second transition state in the aqueous cleavage of the Si-O bond of SiF3-OSiF3 (a cluster model of SiO2) by acid hydrolysis with H3O⁺, 3 further explicit waters, etchant at 1 mol/L, associative path; at this point: H transfer
functional: ωB97M-V/SMD//B3LYP-D4
Wiberg bond index (WBI) for the Si-O bond to the departing group: 0.63
IAO net charge q(Si) of the central atom: 2.06 e
IAO charge on the leaving O: -1.02 e

amorphous Al2O3 between W(110) electrodes with 6.2 more O per nm², Al atom (bonded to 3 O at 1.76 to 1.79 Å and 1 W at 2.81 Å; 3.3 Å from the defect's centre; 2.6 Å into the amorphous Al2O3 from the electrode's outer plane) at Cl on O's site (1.8 Å into the amorphous Al2O3 from the electrode's outer plane) in a stack
functional: r²SCAN ΔSCF
remark: atoms' shifts narrowly missed their lab check; one small model of the interface; the stack has a lower, rebuilt form; includes a wider rearrangement of the stack; atoms move off their sites; the frozen core made Al's shifts 12% off in test molecules
ΔBE (Al 2p, same atom, with defect minus without): -1.49 eV

baddeleyite-type HfO2, phosphorus at the oxygen position, on O bonded to 3 Hf at 2.08 Å on average, magnetization 1 μB per cell at charge +6 and 0 μB per cell at charge +5, not the lowest-energy form at charge +5
functional: HISS
remark: it has rearranged away from the named sites; one charge is never the lowest (negative U); an unsure charge correction
generalised configuration coordinate offset ΔQ between the +6 and +5 charge states: 6.33 amu^½ Å
largest shift in atomic position between the relaxed +6 and +5 charge states: 0.65 Å

4H-SiC(000-1) with H on all other sites, reaction CH3Cl(g) → CH3* + Cl* (dissociative adsorption) at two neighbouring top atoms (bare C and bare C), cell cross-section 0.98 nm² parallel to the surface
functional: r²SCAN+rVV10
TS distance between the two C atoms that become bonded: 3.26 Å
TS distance between the Cl and C atoms that become bonded: 1.84 Å
d(C–Cl) at the TS (bond cleaved): 2.17 Å
lower bound on the imaginary frequency of the transition state: 634 cm⁻¹

the fcc Ir(111) / 12.1 F atoms per nm² / fcc Ir(111) junction, listed from the bottom up, close-packed rows parallel, the two leads twinned
functional: RPBE
remark: the same calculation in r2SCAN missed its lab check; an idealized interface
W_sep (weakest cleavage plane): 0.44 J m⁻²

fluorinated bixbyite In2O3(111), with 3.4 bridging F per nm², after adsorbing 3.4 HF per nm², removal of one surface atom as H2O(g), 1.78 nm² cell
functional: HSE06//r²SCAN+rVV10
remark: not checked against measurements; a rebuilt layer, which a real surface needn't reach; an upper bound
energy required for removal at the least strongly held site found, any ligands being taken from the surface: 1.19 eV

Hf0.5Zr0.5O2 in space group Pca2₁ (No. 29), (011) epitaxial film, +1% biaxial strain, alloy modeled by one Hf16Zr16O64 SQS
functional: DFT-LDA
remark: not checked against measurements
lattice constant a: 5.250 Å
b lattice parameter: 4.997 Å
lattice constant c: 5.021 Å

non-crystalline In–Ga–Zn oxide with [In]:[Ga]:[Zn] = 10:1:1, O atom (bonded to 2 In and 1 Ga at 1.82 to 2.28 Å), pristine, quenched model 1
functional: r²SCAN with semicore states
remark: such values missed their lab check; a learned potential made the glass
electric quadrupole coupling constant C_Q of the O-17 nucleus: -4.61 MHz

gaseous LuCl3⁺, doublet, cation of: lutetium trichloride
functional: ωB97X-D3(BJ)
Hirshfeld charge on Lu: 1.08 e
minimum Hirshfeld charge on a single Cl atom: -0.16 e
maximum Cl partial atomic charge (Hirshfeld): 0.04 e
Hirshfeld Nα − Nβ for the Lu atom: 0.01
lowest Hirshfeld spin population on a single Cl atom: 0.00
most positive spin population of an individual chlorine atom from Hirshfeld analysis: 0.50

amorphous phase of InGaZnO4 (3 K/ps quench), H atom (neighbours Ga at 1.59 Å (which has 3 O), Zn at 1.84 Å (4 O); nearest O at 2.49 and 2.59 Å) at an O vacancy holding one H (charge -1; as H on metal; the missing O was bonded to 2 Ga and 2 Zn; nearest metals Zn at 1.3 Å, Zn at 1.6 Å, Ga at 2.3 Å, In at 2.8 Å and Ga at 3.2 Å)
functional: HSE06 on r²SCAN geometries
remark: such values missed their lab check, which had only other elements; a learned potential made the glass; it may ionize in a larger cell; metals trap two of the electrons, and in HSE06 such forms are almost never as stable as charge +1
²H NMR quadrupolar coupling parameter C_Q: 0.088 MHz
electric field gradient asymmetry parameter: 0.05

Ca and Si co-doped wurtzite AlN (8.33% and 8.33% of cation sites, respectively), -1% biaxially strained (0001) film, disorder represented by a single Al40Ca4Si4N48 SQS, concerted polarization flip through the flat-layered hexagonal structure
functional: r²SCAN+rVV10
transition-state cell volume normalised by the number of cation sites: 19.07 Å³
c/a ratio in the transition-state geometry: 1.465
calculated energy band gap (at the transition state): 3.58 eV

two-dimensional SnTe monolayer with the SnS-type lattice, at -2% strain along the zigzag axis with the other axis held, uniform polarization reversal at fixed lattice, s is the path length over all atoms
functional: r²SCAN+rVV10
remark: not checked against measurements
polar displacement of the metal atoms along the armchair direction at s = 0.03 Å: 0.16 Å
polar displacement of the metal atoms along the armchair direction at s = 0.08 Å: 0.12 Å
polar displacement of the metal atoms along the armchair direction at s = 0.11 Å: 0.09 Å
polar displacement of the metal atoms along the armchair direction at s = 0.15 Å: 0.05 Å
polar displacement of the metal atoms along the armchair direction at s = 0.2 Å: 0.00 Å

the aqueous oxidation of the Si-Si bond of SiH2(OH)-SiF3 (a cluster model of silicon) by HO2⁻, 3 further explicit waters, etchant at 1 mol/L, multistep oxidation
functional: LC-ωPBE-D3(BJ)/SMD//B3LYP-D4
remark: this method missed its lab check
G(reactant complex) − G(separated reactants) at 25 °C: -19.5 kJ/mol
Gibbs energy change at 25 °C on going from the separated reactants to transition state 1 (Si-O formation accompanied by 3 H transfers): -8.5 kJ/mol
ΔG(INT) vs. separated reactants (bond intact, 25 °C): -58.4 kJ/mol
relative Gibbs energy of TS2 at 25 °C (forming Si–O, breaking Si–Si and O–O, 3 H transfers, separated reactants = 0): -3.2 kJ/mol
Gibbs free energy of the product complex relative to the separated reactants at 25 °C: -636.8 kJ/mol

gas-phase dissociative ionization e⁻ + Zn(nPr) → Zn + nPr⁺ (rearranged) + 2 e⁻
functional: PBE0-D3(BJ)//ωB97X-D3(BJ)
remark: not checked against measurements
0 K thermochemical limit for the reaction: 7.71 eV

bare (111)-oriented copper surface, ordered monolayer of the phosphonic acid C18H39O3P (R-PO(OH)2 → RPO3H* + ½ H2, R = octadecyl)
functional: optB88-vdW on rev-vdW-DF2 geometries
remark: this kind of calculation missed its lab check
most stable coverage by energy per molecule (among 3.64, 4.55 and 5.21): 5.21 molecules/nm²

HfCp(NMe2)3 adsorbed on bare Si(100), with buckled dimers (p(2×2)), coverage 0.85 per nm², intact
functional: RPBE-D3//r²SCAN+rVV10
remark: the same calculation in r2SCAN+rVV10 missed its lab check; partly dissociated, with a bond stretched by over 18%
energy of adsorption, negative when adsorption is favorable: -2.56 eV